First-principles data

1. PdEu2H4 (space group Pnma, orthorhombic): r²SCAN H 1s PDOS per atom integrated over occupied states 1.1, occupied H 1s band center relative to the valence band maximum -5.22 eV
2. Sc6NS5 (space group C2/m, monoclinic): r²SCAN Sc 3d PDOS per atom integrated over occupied states 1.8, occupied Sc 3d band centre relative to EF -3.28 eV, N 2p PDOS per atom integrated over occupied states 4.2, occupied N 2p band centre relative to EF -4.54 eV, S 3p PDOS per atom integrated over occupied states 4.8, occupied S 3p band centre relative to EF -5.42 eV